Calculated properties

DD-PBE0 on HSE06 geometries gives the magnesium–nitrogen complex (Mg_Hf–N_O) in monoclinic hafnium oxide (P21/c) (charge 0, spin 1/2, on the O site with 3 Hf at a mean 2.08 Å, about C1 symmetry, nucleus: Hf with 7 O at 2.05 to 2.25 Å, 3.02 Å from the atom with the most spin) (remark: the isotropic part lacks core polarization) an A_iso(¹⁷⁷Hf) of 22.1 MHz and a ¹⁷⁷Hf anisotropic hyperfine parameter b (A∥ = a + 2b) of 2.29 MHz.

DD-PBE0 on HSE06 geometries gives Hf on Al's site next to Si on Al's site in α-Al2O3 (R-3c) (charge -1, spin 1/2, about C3 symmetry, nucleus: Hf with 6 O at 1.99 to 2.22 Å, part of the defect, 2.66 Å from the atom with the most spin) (remark: this charge is never the stable one; the isotropic part lacks core polarization) an A_iso(¹⁷⁷Hf) of 28.3 MHz and a ¹⁷⁷Hf anisotropic hyperfine parameter b (A∥ = a + 2b) of 1.53 MHz.